DFT (PBEsol) run on cubic perovskite cadmium zirconate (remark: without LO-TO splitting) finished: highest Γ-point phonon frequency = 619 cm⁻¹
DFT (r2SCAN) run on Ti2NbPt in Fm-3m (remark: without LO-TO splitting) finished: highest Γ-point phonon frequency = 245 cm⁻¹
DFT (PBEsol) run on Sc₂InAlN₄ in I4̄m2, no. 119 (remark: without LO-TO splitting) finished: highest Γ-point phonon frequency = 606 cm⁻¹
PET-OMat-S+D3(BJ) (machine-learned potential) run on Ge₃Hf₃N₈ in Pm, no. 6 (remark: without LO-TO splitting) finished: highest Γ-point phonon frequency = 881 cm⁻¹
PET-MAD-S 1.6 (machine-learned potential) run on YHfC₂ in R3̄m, no. 166, at the lattice parameters of YNbC₂ (remark: without LO-TO splitting) finished: highest Γ-point phonon frequency = 623 cm⁻¹
MACE-MPA-0 (machine-learned potential) run on YLiOTe in P3m1, no. 156 (remark: without LO-TO splitting) finished: highest Γ-point phonon frequency = 440 cm⁻¹
DFT (PBE) run on GaScNAs in P3m1 (remark: without LO-TO splitting) finished: highest Γ-point phonon frequency = 518 cm⁻¹
PBEsol+D3 run on BN (boron nitride), 2D sheet (remark: without LO-TO splitting) finished: highest Γ-point phonon frequency = 1366 cm⁻¹